BiSb7Te12 (C2/m), (001) surface, ending in 8 Te over BiSb7 by r2SCAN+rVV10 => cleavage energy 20.5 meV/Å², tensile surface stress averaged over directions 0.2 N/m
triclinic TeO$_{2}$ (tellurium dioxide) (P$\bar{1}$, #2), (10$\bar{1}$) slab, top layer O, then Te by r2SCAN+rVV10 => cleavage energy 35.1 meV/Å², tensile surface stress averaged over directions 0.0 N/m
rhombohedral TiS$_{2}$ (titanium disulfide) (R$\bar{3}$m, #166), (0001) slab, top layer S, then Ti by r2SCAN+rVV10 => cleavage energy 14.1 meV/Å², tensile surface stress averaged over directions 0.0 N/m
rhombohedral HfS$_{2}$ (hafnium disulfide) (R$\bar{3}$m, #166), (0001) slab, top layer S, then Hf, S and S by r2SCAN+rVV10 => cleavage energy 19.4 meV/Å², tensile surface stress averaged over directions -0.1 N/m